{"formula": "Ti2FeCoSb2", "sg": "I-42d, #122", "xc": "WC", "magnetic moment [μB/atom]": 0.1}
{"formula": "ordered In0.5Al0.5Se", "sg": "I4/mcm, #140", "xc": "MACE-MPA-0 (machine-learned potential)", "E_f [eV atom⁻¹]": -0.7}
{"formula": "Na3Sr2CaSb2Bi", "sg": "Amm2, #38", "case": "(010) face, 13.9 Å film", "xc": "AM05", "E_vac − E_VBM [eV]": 1.9}
{"formula": "Ba2HfMoO6", "sg": "Fm-3m, #225", "xc": "DFT (PBEsol)", "electronic density of states near the Fermi level (within about 0.4 eV) [states/eV per atom]": 0.452, "spin polarization around the Fermi energy [%]": 9.19, "max. atomic spin moment ms [μB]": 0.169}
{"formula": "Sr2Ag2In", "sg": "C2/c, #15", "case": "(100) face, 10.3 Å film", "xc": "rev-vdW-DF2", "electronic density of states near the Fermi level (within about 0.2 eV) [states/eV per atom]": 0.618}
{"formula": "Ca2Au4Zn3Ga", "sg": "C222, #21", "case": "Ag dopant on an Au site (site 3 of 3), 1 in 12", "xc": "DFT (PBEsol)", "substitution energy E_sub [eV]": 0.9}
{"formula": "Cs2CdS2", "sg": "Ibam, #72", "case": "Cu dopant on a Cd site, 1 in 6", "xc": "MACE-MPA-0+D3(BJ) (machine-learned potential)", "substitution energy E_sub [eV]": 1.5}
{"formula": "Nb10Mo", "sg": "C2/m, #12", "case": "(001) face, 12.3 Å film", "xc": "r2SCAN+SOC", "electronic density of states near the Fermi level (within about 0.2 eV) [states/eV per atom]": 1.164}
{"formula": "LaZr7Si4", "sg": "Imma, #74", "case": "far pair", "xc": "HSE06 hybrid DFT", "remark": "doubtful: it includes the strain energy of another functional's geometry", "pair interaction energy E_int (negative values indicate attraction) [eV]": -0.058}
{"formula": "MgY3Ir2", "sg": "P4/mmm, #123", "case": "(110) face, 9.8 Å film", "xc": "r2SCAN meta-GGA", "specific surface energy [J/m2]": 1.2}
{"formula": "Mn3Fe3Ni4", "sg": "P4/mmm, #123", "xc": "HISS", "electronic density of states near the Fermi level (within about 0.2 eV) [states/eV per atom]": 0.313, "spin polarization around the Fermi energy [%]": -37.38, "max. atomic spin moment ms [μB]": 3.922}
{"formula": "Pt2ZnSi2", "sg": "C2/m, #12", "case": "(110) face, 8.2 Å film", "xc": "HSE06 hybrid DFT", "work function φ [eV]": 4.9}
{"formula": "Cr2AlC", "sg": "R3m", "case": "V substituting for Cr (site 2 of 2), 1 in 14", "xc": "HSE06 hybrid DFT", "electronic density of states near the Fermi level (within about 0.4 eV) [states/eV per atom]": 0.365}
{"formula": "LiCo2O4", "sg": "Fd-3m", "case": "neutral O vacancy, 28-atom cell", "xc": "BEEF-vdW", "electronic density of states near the Fermi level (within about 0.4 eV) [states/eV per atom]": 0.813, "spin polarization around the Fermi energy [%]": -48.33, "total spin magnetic moment of the cell [μB]": 3.947, "max. atomic spin moment ms [μB]": 0.630}
{"formula": "Zn3SeTe2", "sg": "P63mc", "case": "(10-10) surface, 10.9 Å film", "xc": "HSE12", "E_vac − E_VBM [eV]": 5.9}
{"formula": "Sr5Ag2Zn", "sg": "Fmmm, #69", "case": "K dopant on a Sr site (9-fold site), 1 in 20", "xc": "r2SCAN+SOC", "electronic density of states near the Fermi level (within about 0.4 eV) [states/eV per atom]": 0.719}
{"formula": "U3O8", "sg": "P-31m, #162", "xc": "OFR2", "remark": "doubtful", "electronic density of states near the Fermi level (within about 0.4 eV) [states/eV per atom]": 0.775, "spin polarization around the Fermi energy [%]": 68.14}
{"formula": "CaNbIr2Al", "sg": "I-4m2, #119", "xc": "HSE06 hybrid DFT", "calculated band gap Eg [eV]": 0.0}
{"formula": "Nb2Te", "sg": "C2/m, #12", "xc": "r2SCAN meta-GGA", "E_f [eV atom⁻¹]": -0.3}
{"formula": "TaNb2N3", "sg": "P-3m1, #164", "case": "P dopant on a N site (site 4 of 4), 1 in 24", "xc": "HSEsol", "electronic density of states near the Fermi level (within about 0.4 eV) [states/eV per atom]": 0.154}
{"formula": "MgAuIn", "case": "slab model of the (110) surface, about 9 Å thick, with Ag for the outermost Au", "xc": "DFT (PBEsol)", "electronic density of states near the Fermi level (within about 0.2 eV) [states/eV per atom]": 0.416}
{"formula": "IrCo2NiGa4", "sg": "R-3m", "xc": "DFT (PBEsol)", "electronic density of states near the Fermi level (within about 0.2 eV) [states/eV per atom]": 0.495, "spin polarization around the Fermi energy [%]": -26.02, "arithmetic mean of the Voigt and Reuss shear moduli [GPa]": 62.19, "E_Hill [GPa]": 169.0, "elastic stiffness c11 [GPa]": 309.0, "elastic stiffness c12 [GPa]": 150.8}
{"formula": "CsRbIn2O2", "sg": "Cm, #8", "xc": "DFT-LDA", "E_f [eV atom⁻¹]": -1.4}
{"formula": "WCrMn4", "sg": "F-43m, #216", "case": "Ni dopant on a Cr site, 1 in 4", "xc": "DFT (PBEsol)", "substitution energy E_sub [eV]": 0.0}
{"formula": "Sr2Ni4Mg5Zn", "sg": "Cmmm, #65", "xc": "AM05", "remark": "doubtful: it includes the strain energy of another functional's geometry", "ΔE_mix vs. P6/mmm SrNi2Zn3 and P6/mmm SrNi2Mg3 [meV per atom]": 0.730}
{"formula": "Au4AgCu2Sn5", "sg": "P3m1, #156", "case": "Zn dopant on an Au site (site 2 of 4), 1 in 12", "xc": "HSE06 hybrid DFT", "substitution energy E_sub [eV]": 0.4}
{"formula": "Ti3Cu2Al", "sg": "P4/mmm, #123", "case": "neutral interstitial H, 24-atom cell", "xc": "TM", "electronic density of states near the Fermi level (within about 0.4 eV) [states/eV per atom]": 0.997}
{"formula": "ZnIn4Ga5", "sg": "P1, #1", "case": "Ge dopant on a Ga site (site 2 of 5), 1 in 15", "xc": "BEEF-vdW", "electronic density of states near the Fermi level (within about 0.4 eV) [states/eV per atom]": 0.391}
{"formula": "Ba2Au4Zn3Ga", "sg": "P-4m2, #115", "case": "neutral Au-on-Zn antisite defect (5-fold site), 30-atom cell, from the pure elements", "xc": "PET-OMat-S (machine-learned potential)", "formation energy E_f [eV]": -0.1}
{"formula": "RbNiInCl6", "sg": "P312, #149", "case": "(11-20) face, 12.7 Å film", "xc": "SOGGA", "max. atomic spin moment ms [μB]": 1.460}
{"formula": "Mg3CdZn2S6", "sg": "Cm, #8", "case": "Al dopant on a Mg site (site 1 of 3), 1 in 9", "xc": "DFT-LDA", "remark": "doubtful: it includes the strain energy of another functional's geometry", "substitution energy E_sub [eV]": 2.1}
{"formula": "Sr6RhPt", "sg": "P-31c, #163", "case": "neutral missing Pt atom, 32-atom cell, from the pure elements", "xc": "TM", "remark": "doubtful: it includes the strain energy of another functional's geometry", "formation energy E_f [eV]": 1.2}